DFT results

Task: estimate the hybrid DFT (HSE06) result for a (101)-oriented C11b Ti2Pd surface (5.9 Å thin film).
Answer: calculated energy gap 0.00 eV

Q: What does HSE12 give for a (001)-oriented NbNiB2 surface (Pnma, no. 62) (4.1 Å thin film)?
A: The calculated energy gap is 0.00 eV.

Q: What does BLYP give for the (100) surface of Ba2YO3F (P4/nmm) (4.3 Å film) (remark: doubtful)?
A: The calculated energy gap is 3.45 eV.

Q: What does DFT-PBEsol give for In5P3Sb2 (C2) (remark: doubtful: the gap is so narrow that the bands may be crossed or inverted)?
A: The calculated energy gap is 0.07 eV.

Task: estimate the DFT-PBEsol result for a (001)-oriented RuGeSi surface (P4/nmm, no. 129) (10.7 Å thin film).
Answer: calculated energy gap 0.00 eV

Task: estimate the hybrid DFT (HSE06) result for the (010) surface of Cd3SSe2 (Cc) (19.1 Å film).
Answer: calculated energy gap 1.94 eV

Task: estimate the hybrid DFT (HSE06) result for SnC3Si12 (Fmm2, no. 42).
Answer: calculated energy gap 0.46 eV

Task: estimate the hybrid DFT (HSE06) result for BiSb2Au3F18 (Immm, no. 71).
Answer: calculated energy gap 0.00 eV